compound & case & theory & remark & common logarithm of the net per-site reaction rate in s⁻¹ at 150 °C, competition from other reactions ignored & common logarithm of the net per-site reaction rate in s⁻¹ at 250 °C, competition from other reactions ignored & common logarithm of the net per-site reaction rate in s⁻¹ at 350 °C, competition from other reactions ignored \\
\hline
OH-terminated amorphous InGaZnO$_{4}$ (6.9 OH nm⁻²) & reaction [C6H5N]H* + Hf(NMe2)4 → [C6H5N]Hf(NMe2)3* + HNMe2 (Hf(NMe2)4 = tetrakis(dimethylamido)hafnium) at a full inhibitor layer of aniline (bound by aniline + OH* → C6H6N* + H2O; 4.3 per nm²), 1.16 nm² supercell, gas pressure 10 Pa & transition-state theory on optB88-vdW//r2SCAN+rVV10 & not checked against measurements; a higher saddle may lie on the way; from a constrained structure, not a true saddle; one patch of a glass that a learned potential made; the slab has a lower form; with estimated vibrations & -30.4 & -25.7 & -22.5 \\